With optB88-vdW, we obtain for PtAl₄Sn (P4/mmm, #123) an energy of formation of -0.4 eV per atom.

Calculations on CsScC₂S₆ (R3̄, #148) with PBEsol yield an energy of formation of -0.5 eV per atom.

Calculations on BaAl2Ga2 (I4/mmm) with TM yield an energy of formation of -0.4 eV per atom.

With HSE06, we obtain for Cd3Mg2S4Te (R3m) an energy of formation of -1.0 eV per atom.

Calculations on ScAgCuMg (F4̄3m, #216) with r2SCAN+rVV10 yield an energy of formation of -0.2 eV per atom.

With LDA, we obtain for NbNi₂Cu (I4/mmm, #139) an energy of formation of -0.2 eV per atom.

Calculations on VNb₂N₃ (Cm, #8) with HSE06 (remark: doubtful: it includes the strain energy of another functional's geometry) yield an energy of formation of -1.2 eV per atom.

Calculations on inverse Heusler Mn₂FeAl (F4̄3m, #216) with RPA@PBEsol (remark: doubtful: it includes the strain energy of another functional's geometry) yield an energy of formation of -0.2 eV per atom.